First-principles data

ZnScGaSe2STe (P1, triclinic) by MACE-MPA-0+D3(BJ) (machine-learned potential) => formation energy from the elements -0.8 eV per atom